Within PBEsol, hexagonal gadolinium(III) oxide is found to have a density of 8.675 g/cm³, a mean distance to the nearest neighbour of 2.299 Å, a lattice constant a of 3.705 Å, a lattice constant c of 5.836 Å and a shortest distance from Gd to another atom of 2.229 Å. In experiments on Gd2O3 (Ia-3), the density is 7.407 g/cm³ (291 K, pycnometry).

Within PBE+D3(BJ), ordered WS$_{0.25}$Se$_{1.75}$ [Cm] (+3% uniaxial strain along [100], other dimensions held) is found to have a mean distance to the nearest neighbour of 2.506 Å, a shortest distance from Se to its first shell of neighbours of 2.535 Å and a longest distance from Se to its first shell of neighbours of 2.549 Å.

ordered In$_{0.5}$Al$_{0.5}$Sb [P$\bar{4}$m2] (+0.5% uniaxial strain along [100]) was studied in PET-MAD-S 1.6 (machine-learned potential), where its energy relative to the unstrained cell equals 0.141 meV/atom and its uniaxial stress, positive in tension equals 0.296 GPa.

Within rev-vdW-DF2, SnGeBi$_{2}$S$_{5}$ [R3m] is found to have a density of states within about 0.2 eV of the Fermi level of 0.136 states/eV per atom.

ordered Ge$_{0.125}$Si$_{0.875}$C [Cm] was studied in r2SCAN, where its volume equals 11 Å³ per atom.

scheelite-type zirconium orthogermanate (+1.5% uniaxial strain along [001]) was studied in SevenNet-l3i5 (machine-learned potential), where its energy relative to the unstrained cell equals 1.539 meV/atom and its uniaxial stress, positive in tension equals 2.994 GPa.

A sheet of Sn2VSe6 was studied in PBEsol, where its net magnetic moment equals 0.1 μB per atom.

MgTi$_{11}$Si$_{8}$ [P4/m] was studied in LDA (remark: doubtful: it includes the strain energy of another functional's geometry), where its formation energy equals -0.7 eV per atom.